* W(110) on SiO2(0001) (quartz type): r2SCAN+rVV10 (remark: this method failed a lab check: a work of adhesion's change between two substrates) work of separation 0.320 J/m², work of adhesion (at most twice the metal's surface energy) 0.319 J/m², contact angle 157 degrees
* GaAs0.375Sb0.625/In0.0625Ga0.9375As0.3125Sb0.6875 on GaSb(001): HSE06 + SOC electron barrier from the first layer into the second 0.0478 eV, hole barrier from the first layer into the second -0.000585 eV, calculated first layer's gap 0.254 eV, calculated second layer's gap 0.301 eV
* TiN(100) contact on Ca3BiN(100): r2SCAN+rVV10 with HSE06 band edges (remark: this method failed a lab check: a barrier's change between two metals on one substrate) electron barrier 0.307 eV
* Sc2O3(110) grown on cubic ZrO2(110): r2SCAN+rVV10 work of separation 3.18 J/m², shortest distance across 2.04 Å, interface dipole -0.169 eV
* NiSiY [Pnma]: r2SCAN net magnetic moment 0.00 μB/atom
* VN(100) grown on AlGa3N4(010) [wurtzite (11-20)]: r2SCAN+rVV10 (remark: this method failed a lab check: work of separation) work of separation 1.53 J/m²
* Ag(100) grown on BaZrN2(001): r2SCAN+rVV10 shortest distance across 2.49 Å, interface dipole 2.78 eV
* RhGe/SiGe(001) Schottky junction: r2SCAN with HSE06 band edges electron barrier 0.734 eV, hole barrier 0.300 eV